Simulation summary

MgCd<sub>3</sub>S<sub>4</sub> (space group Amm2)
functional: DFT-PBE
lowest optical-branch frequency at the BZ center (negative for an imaginary mode): 42.37 cm-1
ε<sub>∞</sub> (isotropic average): 5.504
zero-frequency electronic refractive index (directional average): 2.346

GaSb, +1% uniaxial strain along [110]
functional: DFT-PBE
lowest optical-branch frequency at the BZ center (negative for an imaginary mode): 207.4 cm-1

MnCo (space group P-6m2)
functional: MACE-MPA-0 (machine-learned potential)
lowest optical-branch frequency at the BZ center (negative for an imaginary mode): 151.0 cm-1

Pb<sub>3</sub>C<sub>2</sub>Ge (space group Pm)
functional: PET-OMat-S (machine-learned potential)
lowest optical-branch frequency at the BZ center (negative for an imaginary mode): 30.98 cm-1

Y<sub>4</sub>Ga<sub>3</sub>AlN<sub>8</sub> (space group P3m1)
functional: PET-OMat-S (machine-learned potential)
lowest optical-branch frequency at the BZ center (negative for an imaginary mode): 31.64 cm-1

H<sub>2</sub>MnO<sub>2</sub>, two-dimensional crystal, -1% biaxial strain in its plane
functional: DFT-PBEsol
lowest optical-branch frequency at the BZ center (negative for an imaginary mode): 181.9 cm-1

NaAgClBr (space group R3m), +1% biaxial strain in the (0001) plane
functional: DFT-PBE
lowest optical-branch frequency at the BZ center (negative for an imaginary mode): 54.26 cm-1
ε<sub>∞</sub> (isotropic average): 3.630

MgMnF4 (space group Cmmm)
functional: DFT-PBEsol
lowest optical-branch frequency at the BZ center (negative for an imaginary mode): 65.20 cm-1

InSbSeTe<sub>2</sub> (space group R3m)
functional: PET-OMat-S+D3(BJ) (machine-learned potential)
lowest optical-branch frequency at the BZ center (negative for an imaginary mode): 45.89 cm-1

C15 CaPd<sub>2</sub> (space group Fd-3m), at 3 GPa
functional: DFT-PBE
lowest optical-branch frequency at the BZ center (negative for an imaginary mode): 65.17 cm-1

CaZrO<sub>3</sub> (space group P3m1), +1% biaxial strain in the (0001) plane
functional: DFT (LDA)
lowest optical-branch frequency at the BZ center (negative for an imaginary mode): 172.7 cm-1
ε<sub>∞</sub> (isotropic average): 4.688
zero-frequency electronic refractive index (directional average): 2.165
signed birefringence (n<sub>ε</sub> − n<sub>ω</sub>): -0.070
experiment: unstrained CaZrO3 (orthorhombic perovskite, Pnma): refractive index 2.06 (at 589 nm, greatest principal value)

KHg<sub>4</sub>As<sub>3</sub> (space group P4/mmm)
functional: PET-OMat-S (machine-learned potential)
remark: doubtful: it relaxed to a cell whose proportions differ from the given one's by over 8%
lowest optical-branch frequency at the BZ center (negative for an imaginary mode): 16.65 cm-1

Ag<sub>5</sub>NBr<sub>2</sub> (space group R-3m)
functional: PET-OMat-S (machine-learned potential)
lowest optical-branch frequency at the BZ center (negative for an imaginary mode): -88.86 cm-1

AlCu2GaO4 (space group P-3m1)
functional: MACE-MPA-0 (machine-learned potential)
lowest optical-branch frequency at the BZ center (negative for an imaginary mode): 62.42 cm-1

trigonal Te (space group P3<sub>1</sub>21), +1.5% biaxial strain in the (10-10) plane, other dimensions held
functional: PBE+D3(BJ)
lowest optical-branch frequency at the BZ center (negative for an imaginary mode): 78.43 cm-1

BiTeCl (space group P63mc), +2% biaxial strain in the (0001) plane, other dimensions held
functional: PBE+D3(BJ)
lowest optical-branch frequency at the BZ center (negative for an imaginary mode): 15.89 cm-1

rock-salt BaS (space group Fm-3m), +2% uniaxial strain along [001], other dimensions held
functional: DFT-PBEsol
lowest optical-branch frequency at the BZ center (negative for an imaginary mode): 119.7 cm-1
ε<sub>∞</sub> (isotropic average): 4.948
experiment: unstrained BaS (rock-salt, Fm-3m): electronic permittivity 4.64

MgTaReZn (space group F-43m)
functional: MACE-MPA-0 (machine-learned potential)
lowest optical-branch frequency at the BZ center (negative for an imaginary mode): 130.2 cm-1

WS2 (space group P63/mmc), +2% biaxial strain in the (0001) plane, other dimensions held
functional: DFT (LDA)
lowest optical-branch frequency at the BZ center (negative for an imaginary mode): 30.47 cm-1

CdZnS2 (space group R3m)
functional: DFT-PBEsol
lowest optical-branch frequency at the BZ center (negative for an imaginary mode): 35.01 cm-1

FeCoPdAu (space group Pmmm)
functional: EAM (force field)
lowest optical-branch frequency at the BZ center (negative for an imaginary mode): 108.3 cm-1

Ge<sub>3</sub>Si (space group P2/m)
functional: DFT-PBE
lowest optical-branch frequency at the BZ center (negative for an imaginary mode): 59.59 cm-1

PbTiO2Se (space group P4/mmm)
functional: DFT-PBE
lowest optical-branch frequency at the BZ center (negative for an imaginary mode): -393.6 cm-1

BC8 Ge, at 1 GPa
functional: SevenNet-0 (machine-learned potential)
lowest optical-branch frequency at the BZ center (negative for an imaginary mode): 51.90 cm-1